With B1WC, we obtain for KLiRbIrH6 in F-43m, No. 216 a calculated minimum direct band gap of 4.842 eV.
Calculations on Rb2KTlCl4 in P2/m (on the lattice of Rb2KTlBr4) with HSE06 hybrid DFT yield a calculated minimum direct band gap of 5.155 eV.
With mTASK, we obtain for barium hydride nitride in P-3m1, No. 164 a calculated minimum direct band gap of 2.871 eV.
Measurements on SiC (cubic, F-43m) at ambient pressure find a smallest direct gap of 6.0 eV (300 K). Calculations on carborundum in Imm2, No. 44 (pressure: 5 GPa) with r2SCAN meta-GGA yield a calculated minimum direct band gap of 2.028 eV.